Calculated properties

We ran HISS on the C_Si–F complex near the interface between SiO2 and the polar faces of 4H-SiC (distance from interface 1 3.2 Å, within 4H-SiC, (0001) Si-face in contact with SiO2) (remark: one site in one model; a metastable level in HSE06; includes a wider rearrangement of the stack; its depth differs with its charge; the same calculation in HSE06 missed its lab check) and found that its transition level above valence band of 4H-SiC (+2/+1) is 0.55 eV.